Computed values

We ran r2SCAN+rVV10 and r2SCAN on AgInGeTe₄ [I4̄] (remark: signs depend on the cell's orientation) and found that its piezoelectric strain tensor component d14 is 4.1 pC/N, its piezoelectric strain tensor component d15 is 5.8 pC/N, its piezoelectric strain tensor component d31 is 4.1 pC/N and its piezoelectric strain tensor component d36 is 1.6 pC/N.
We ran r2SCAN+rVV10 and r2SCAN on strontium tin sulfide (SrSn₃S₄) [Pm] (remark: signs depend on the cell's orientation) and found that its piezoelectric strain tensor component d31 is -6.6 pC/N, its piezoelectric strain tensor component d32 is 4.2 pC/N, its piezoelectric strain tensor component d33 is -4.5 pC/N and its piezoelectric strain tensor component d35 is 16.1 pC/N.